{"formula": "NaAg3I4", "sg": "P-43m, No. 215", "xc": "GFN1-xTB (tight binding)", "calculated band gap [eV]": 2.89}
{"formula": "Mo3ReS6Se2", "sg": "P-6m2, No. 187", "xc": "PBE+D3(BJ)", "calculated band gap [eV]": 0.00}